Simulation summary

Formula  Space group  System  Method  Result
TeSe2  C2/m  biaxial ε_∥ = -1.5%, (100) plane  rev-vdW-DF2  a-axis length 10.08 Å; b 3.902 Å; lattice parameter c 5.048 Å; density 5.034 g/cm³; avg. NN distance r_NN 2.549 Å; distance from selenium to the closest atom in its first coordination shell 2.412 Å
IrAsSe  P213  -  DFT-r2SCAN  highest zone-center phonon frequency of the computed cell 279.3 cm⁻¹
Bi2Si2O7  C2/m  -  DFT-PBEsol  volume per atom 14 Å³ per atom
BeHgCdSe3 (beryllium mercury cadmium selenide)  Imm2  -  SevenNet-0 (machine-learned potential)  B_0 53 GPa